Crystal  System  Theory  Wiberg bond order between the central Hf and the leaving O  Intrinsic atomic orbital (IAO) charge on the Hf center [e]  q_IAO(leaving O) [e]
the fourth transition state in the aqueous cleavage of the Hf-O bond of Hf(OH)3-OHf(OH)3 (a cluster model of HfO2) by H2O2 (keeping its O-O bond)  3 further explicit waters, etchant at 1 mol/L, a path on which the metal first binds the new group; at this point: Hf-O breaks  ωB97M-V/SMD//B3LYP-D4  0.06  1.73  -0.82
the third intermediate in the aqueous cleavage of the Hf-O bond of HfF3-OSi(OH)3 (a cluster model of a silicate of Hf) by HF2⁻  3 further explicit waters, etchant at 1 mol/L, a path on which the metal first binds the new group; at this point: with the bond whole and a new group other than water on the metal  ωB97M-V/SMD//B3LYP-D4  0.33  1.89  -0.88